DFT results

| Compound | Space group | System | Functional | Remark | Result |
|---|---|---|---|---|---|
| WC-type MoC | - | biaxial ε∥ = -1%, (0001) plane | PET-OMAD-S (machine-learned potential) | - | strain energy 4.116 meV atom⁻¹; mean in-plane normal stress in the tension-positive convention -6.591 GPa |
| Zn2PBr | I-42d | -0.5% uniaxial strain along [001] | DFT (r2SCAN) | - | strain energy 0.081 meV atom⁻¹; longitudinal stress in uniaxial tension (+) or compression (−) -0.223 GPa |
| Ga3AlAs2Sb2 | Pmm2 | -0.8% biaxial strain in the (100) plane | DFT-LDA | - | strain energy 1.462 meV atom⁻¹; mean in-plane normal stress in the tension-positive convention -1.103 GPa |
| rhombohedral GaCdAsS | R3m | biaxial ε∥ = -1%, (0001) plane | DFT-LDA | - | strain energy 2.083 meV atom⁻¹; mean in-plane normal stress in the tension-positive convention -1.430 GPa |
| Rb2K2SeS | Pmn21 | +0.5% biaxial strain in the (010) plane | DFT (PBEsol) | - | strain energy 0.193 meV atom⁻¹; mean in-plane normal stress in the tension-positive convention 0.184 GPa |
| orthorhombic NiGe | - | biaxial ε∥ = -2%, (001) plane | WC | doubtful | strain energy 8.016 meV atom⁻¹ |
| tetragonal Mg3BN3 | P4/mmm | [001] axis strained by +2.4%, remaining dimensions unchanged | DFT-LDA | - | strain energy 4.965 meV atom⁻¹; longitudinal stress in uniaxial tension (+) or compression (−) 6.407 GPa |
| tetragonal Fe2CrCSn | P4/mmm | uniaxial strain ∥ [001]: -1.5% | PET-OMat-S (machine-learned potential) | - | strain energy 2.728 meV atom⁻¹; longitudinal stress in uniaxial tension (+) or compression (−) -5.036 GPa |